{"formula": "Ni₇PdSi₈", "sg": "P-1", "case": "Si 2p core-level photoemission, reference: silicon, in space group 227", "xc": "r2SCAN", "binding energy from the Fermi level [eV]": 99.39, "binding energy shift [eV]": 0.60, "initial state part of the shift [eV]": 0.98, "screening part of the shift [eV]": -0.38}
{"formula": "chalcopyrite silver indium telluride", "measured": "bulk modulus = 29.6 GPa (chalcopyrite)", "xc": "r2SCAN+rVV10", "highest mode slope [cm-1/GPa]": 5.9, "highest mode Gruneisen parameter": 1.60, "least Gruneisen parameter of modes from 50 cm-1": -1.2, "bulk modulus [GPa]": 45}